Crystal & Functional & p-type Fermi level limit above E$_v$ [eV] \\
\hline
triclinic bismuth tantalate & the study of doping limits (r²SCAN, against HSE06's band edges) & 1.04 \\